Simulation summary

As measured, Ti3Al (P63/mmc) has a band gap of 0 eV (metallic, no gap). When Ti3Al in P63/mmc is calculated with AM05, the calculated Eg is 0.00 eV. We ran PET-OMat-S (machine-learned potential) on Na2 Rh1 Sb1 Se4 in P2/m ((1,1) superlattice) and found that its ΔEf is -0.59 eV atom⁻¹. We ran MACE-MPA-0 (machine-learned potential) on Co1 Mo1 Ni3 in Cm and found that its bulk modulus is 228 GPa. In the lab, InSn (phase not stated) shows a band gap of 0 eV (a metal, no gap). We ran HSE06 on InSn in P-3m1 (2 + 2 superlattice) and found that its calculated Eg is 0.00 eV. We ran r2SCAN on Ir1 Pt1 W2 in P2/m ((2,2) superlattice) and found that its mean bond length at the Pt site for 12-fold coordination is 2.786 Å and its mean bond length at the Ir site for 12-fold coordination is 2.767 Å. When Co2 Ta1 Ti1 in Pmmm ((3,3) superlattice) is calculated with MACE-MPA-0 (machine-learned potential), the ΔEf is -0.24 eV atom⁻¹. When U2SOTe2 in P21/m (2 + 2 superlattice) is calculated with HSE06, the magnetic moment is 0.67 μB/atom. We ran HSE06 on Al1 Ga1 Mg1 Se4 in P2 ((2,2) superlattice) and found that its mean atomic volume is 25.4 Å^3/atom. We ran PET-OMat-S (machine-learned potential) on B1 Nb2 P1 in P6_3/mmc and found that its bulk modulus is 194 GPa. When Ba2Au2GaSn in P21/c (2 + 2 superlattice) is calculated with r2SCAN+SOC, the calculated Eg is 0.00 eV. In the lab, GaN (P63mc) shows a hole mass of 0.6 m_e (300 K). We ran PBEsol on wurtzite GaN in P63mc (remark: doubtful: two programs disagree under PBEsol) and found that its hole effective mass (harmonic mean over directions) is 0.407 m₀. We ran revPBE0 on Ba2CuAgSb2 in P-6m2 (1 + 1 superlattice) and found that its calculated Eg is 1.16 eV. We ran PET-OMAD-S (machine-learned potential) on As2 Cs3 K2 Rb1 in P3m1 and found that its mean atomic volume is 41.6 Å^3/atom. We ran PET-OMat-S (machine-learned potential) on Hf4In in Immm and found that its Debye temperature derived from elastic moduli is 231.7 K. When Li1 Sb1 Sr1 Te3 in P2_1/m is calculated with AM05, the effective mass of electrons is 0.18 m₀. We ran r2SCAN on C3 Ta2 Ti2 in C2/m and found that its density of states N(E) averaged over approximately EF ± 0.4 eV is 0.349 states/eV per atom. We ran PBEsol on ordered Cs2.5K0.5As in P-6m2 and found that its mean atomic volume is 44.5 Å^3/atom. Experiment gives Se1 Sn1 (orthorhombic distorted rocksalt) a band gap of 0.9 eV. When Se1 Sn1 in P2_1/m is calculated with HSE06, the calculated Eg is 0.58 eV. When Si1 Ti1 Zr1 in P4/nmm ((1,1) superlattice) is calculated with HSE06, the calculated Eg is 0.00 eV. When TiSnO4 in P2/c (1 + 1 superlattice) is calculated with r2SCANh, the median of the energy distribution of optical transitions is 8.119 eV. We ran r2SCAN on Ag1 Hf1 Pd1 Rh1 in Pmmm (remark: doubtful: two programs disagree under PBEsol) and found that its index of refraction n for 193 nm light is 1.225. We ran PET-MAD-S 1.6 (machine-learned potential) on YAsTe in Pnma and found that its mean atomic volume is 25.5 Å^3/atom. We ran r2SCAN on Ag1 Ga2 Hg1 O4 in P-6m2 and found that its ΔEf is -1.37 eV atom⁻¹. We ran AM05 on Au1 Ni1 Pt1 Zn1 in P4/mmm ((2,2) superlattice) (remark: doubtful: it includes the strain energy of another functional's geometry) and found that its ΔEf is -0.20 eV atom⁻¹. When Ba1 O3 Sb1 in C2/m is calculated with SevenNet-0 (machine-learned potential), the maximum zone-centre phonon frequency ω_max of the modelled cell is 417.7 cm⁻¹. We ran PBEsol on Sn3Pb3SeSTe4 in P1 (2 + 2 superlattice) and found that its mean atomic volume is 30.3 Å^3/atom. When Ba1 Ge2 Pd1 Ru1 in I-4m2 is calculated with rMS-RPBEl, the mean atomic volume is 21.6 Å^3/atom. When Co1 Si1 V1 in P6_3/mmc is calculated with vdW-DF3-opt1, the density of states N(E) averaged over approximately EF ± 0.4 eV is 1.032 states/eV per atom. When Hg5 Se2 Te4 Zn1 in P3m1 is calculated with Stillinger-Weber (force field), the elastic stiffness constant C44 is 15.32 GPa, the maximum zone-centre phonon frequency ω_max of the modelled cell is 282.6 cm⁻¹, the Poisson's ratio (Voigt–Reuss–Hill average) is 0.341, the polycrystalline longitudinal sound velocity is 3.006 km s⁻¹, the S-wave velocity of the polycrystalline material is 1.478 km s⁻¹ and the Debye temperature derived from elastic moduli is 157.5 K. We ran r2SCAN-L on In1 Si1 Sr2 in Amm2 and found that its ΔEf is -0.49 eV atom⁻¹. When ordered Hg0.5Cd0.5Se in I-42d is calculated with MGGAC, the hole effective mass (harmonic mean over directions) is 0.231 m₀. When Pb2 Pt1 Yb1 in P4/mmm is calculated with MACE-MPA-0 (machine-learned potential), the Hill-averaged shear modulus GH is 14.44 GPa, the Young's modulus (Voigt–Reuss–Hill average) is 39.84 GPa, the elastic stiffness constant C11 is 73.46 GPa, the elastic stiffness constant C12 is 60.26 GPa, the elastic stiffness constant C13 is 41.14 GPa and the elastic stiffness constant C33 is 69.41 GPa.